Computed values

HSE06 run on monoclinic indium aluminum nitride (InAl7N8) (space group Cm, No. 8), Ar in an interstitial position, atomically ordered alloy, each species in equilibrium with its pure elemental phase (remark: a lower state may be missing; not checked against measurements) finished: formation energy for EF in the middle of the band gap = 9.53 eV, favored charge state for the Fermi level at the gap center = 0.00 e, defect formation energy ΔHD,q (q = +2, EF = EV) = 6.91 eV, defect formation energy ΔHD,q (q = +1, EF = EV) = 7.51 eV, defect formation energy ΔHD,q (q = 0, EF = EV) = 9.53 eV
HSE06 run on zinc-blende ZnSe, Mo in an interstitial position, each chemical potential set to the energy per atom of the pure element (remark: a lower state may be missing; a hybrid suits this metal reservoir poorly; not checked against measurements) finished: formation energy for EF in the middle of the band gap = 3.69 eV, favored charge state for the Fermi level at the gap center = 2 e, defect formation energy ΔHD,q (q = +3, EF = EV) = 0.69 eV, defect formation energy ΔHD,q (q = +2, EF = EV) = 1.27 eV, defect formation energy ΔHD,q (q = +1, EF = EV) = 2.62 eV, defect formation energy ΔHD,q (q = 0, EF = EV) = 4.79 eV
HSE06 run on ceria (CeO2) (space group Fm-3m, No. 225), Zn in an interstitial position, each chemical potential set to the energy per atom of the pure element (remark: a lower state may be missing; not checked against measurements) finished: formation energy for EF in the middle of the band gap = 0.12 eV, favored charge state for the Fermi level at the gap center = 2 e, defect formation energy ΔHD,q (q = +2, EF = EV) = -3.51 eV, defect formation energy ΔHD,q (q = +1, EF = EV) = -0.44 eV
rev-vdW-DF2 with HSE06 band edges run on β-Ga2O3 (space group C2/m), interstitial Na, with the pure elements as reservoirs (remark: a lower state may be missing; not checked against measurements) finished: formation energy for EF in the middle of the band gap = 0.40 eV, favored charge state for the Fermi level at the gap center = 1 e
rev-vdW-DF2 with HSE06 band edges run on h-BN (space group P63/mmc, No. 194), Hf at the B position, each chemical potential set to the energy per atom of the pure element (remark: not converged with the cell's size; not checked against measurements) finished: formation energy for EF in the middle of the band gap = 3.65 eV, favored charge state for the Fermi level at the gap center = 1 e
rev-vdW-DF2 with HSE06 band edges run on cristobalite-like GeSe2 (space group I-42d, No. 122), C at the Se position, each chemical potential set to the energy per atom of the pure element (remark: not checked against measurements) finished: formation energy for EF in the middle of the band gap = 3.91 eV, favored charge state for the Fermi level at the gap center = -1 e
r²SCAN with HSE06 band edges run on rutile TiO2, N in an interstitial position, each chemical potential set to the energy per atom of the pure element (remark: a lower state may be missing; not checked against measurements) finished: formation energy for EF in the middle of the band gap = 3.79 eV, favored charge state for the Fermi level at the gap center = 3 e
rev-vdW-DF2 with HSE06 band edges run on wurtzite AlN (space group P63mc), interstitial H, with the pure elements as reservoirs (remark: not checked against measurements) finished: formation energy for EF in the middle of the band gap = 1.92 eV, favored charge state for the Fermi level at the gap center = 1 e
rev-vdW-DF2 with HSE06 band edges run on rhombohedral YOF (space group R-3m, No. 166), Hf at the Y position, each chemical potential set to the energy per atom of the pure element (remark: not checked against measurements) finished: formation energy for EF in the middle of the band gap = 0.73 eV, favored charge state for the Fermi level at the gap center = 1 e
rev-vdW-DF2 with HSE06 band edges run on monoclinic As2Se3, Mo in an interstitial position, each chemical potential set to the energy per atom of the pure element (remark: a lower state may be missing; not checked against measurements) finished: formation energy for EF in the middle of the band gap = 1.14 eV, favored charge state for the Fermi level at the gap center = 0.00 e
HSE06 run on rhombohedral lead zirconium titanium oxide (Pb2ZrTiO6) (space group R3m, No. 160), As in an interstitial position, each chemical potential set to the energy per atom of the pure element (remark: a lower state may be missing; not checked against measurements) finished: formation energy for EF in the middle of the band gap = 3.27 eV, favored charge state for the Fermi level at the gap center = 3 e, defect formation energy ΔHD,q (q = +3, EF = EV) = -2.62 eV, defect formation energy ΔHD,q (q = +2, EF = EV) = -0.23 eV, defect formation energy ΔHD,q (q = +1, EF = EV) = 2.31 eV
HSE06 run on cubic In2O3, K in an interstitial position, each chemical potential set to the energy per atom of the pure element (remark: a lower state may be missing; not checked against measurements) finished: formation energy for EF in the middle of the band gap = 1.51 eV, favored charge state for the Fermi level at the gap center = 1 e, defect formation energy ΔHD,q (q = +1, EF = EV) = 0.21 eV